First-principles data

At the DFT (PBEsol) level, Mn2Ga3 (P-3m1) (-1.2% biaxial strain in the (0001) plane) shows a net moment of 0.63 μB per atom.
At the DFT (PBEsol) level, ScZr4Tl5 (P4/mmm) (remark: doubtful) shows a density of states within about 0.2 eV of the Fermi level of 0.761 states/eV per atom.
According to r2SCAN+D3(BJ), Sn2TeO6 (P-31m, trigonal) has a density of 6.118 g/cm³, a mean distance to the nearest neighbour of 2.112 Å, a lattice constant a of 5.681 Å, a lattice constant c of 4.477 Å and a mean distance from the O site to its 3 nearest neighbours of 2.132 Å.
According to SevenNet-l3i5 (machine-learned potential), ordered EuS0.5Te0.5 (P4/mmm, tetragonal) (under uniaxial strain of +2% in the [100] direction) has a volume of 31.1 Å³ per atom.
At the r2SCAN meta-GGA level, Bi5As4Te (Immm, orthorhombic) (P = 1 GPa) shows a lattice constant a of 4.149 Å, a lattice constant b of 6.043 Å, a lattice constant c of 22.26 Å, a density of 8.762 g/cm³, a mean distance to the nearest neighbour of 2.930 Å and a shortest distance from Te to its first shell of neighbours of 3.021 Å.
At the r2SCAN meta-GGA level, InAl7As8 (Pmm2) shows an energy of formation of -0.59 eV per atom.
According to SOGGA, YLa2O4Cl (P4/mmm, tetragonal) (remark: doubtful) has a hole mass (harmonic mean over directions) of 1.756 m_e.
According to AM05, Sc3Co2Zn (P4/mmm, tetragonal) (ferromagnetic configuration) (remark: doubtful: it includes the strain energy of another functional's geometry) has an energy of formation of -0.35 eV per atom.
According to SevenNet-l3i5 (machine-learned potential), BaPbZr2O6 (Amm2, orthorhombic) has a volume of 15.3 Å³ per atom.
At the DFT (PBEsol) level, Rb3Cs3Cd6AsP5 (P31m, trigonal) (under uniaxial strain of -1.5% in the [1-100] direction) shows a volume of 30.6 Å³ per atom.
According to r2SCAN meta-GGA, Rb2AgP (Cmcm, orthorhombic) has an energy of formation of -0.41 eV per atom.
According to r2SCAN meta-GGA, La2Ir4GaGe3 (P-4m2, tetragonal) (cell parameters taken from La2Ir4GaSi3) has a mean distance to the nearest neighbour of 2.595 Å and a mean distance from the Ge site to its first shell of neighbours of 2.469 Å.
According to DFT (PBEsol), PdPtNiSi3 (Pmm2, orthorhombic) has a density of states within about 0.2 eV of the Fermi level of 0.336 states/eV per atom.
At the HSEsol level, TaPd3Rh5 (Imm2, orthorhombic) shows a density of states within about 0.2 eV of the Fermi level of 0.729 states/eV per atom.
According to AM05, AgCu2AsSe4 (P-42m, tetragonal) has a calculated band gap of 0.00 eV.
According to MACE-MPA-0 (machine-learned potential), ScYAl2O6 (P-3m1) has an energy of formation of -3.38 eV per atom.